According to SCAN, WMoB₄ [P3̄m1, #164] (P3̄m1-ordered, unlike-pair fraction 0%) (remark: doubtful: it includes the strain energy of another functional's geometry) has an E_rel (reference: P3̄m1 ordering, 14% unlike pairs) of 1.919 meV atom⁻¹.